Calculated properties

According to r2SCAN meta-GGA, Ta10VCr [C2/m] has a ⟨d⟩ from the Cr site to its 8 NNs of 2.747 Å.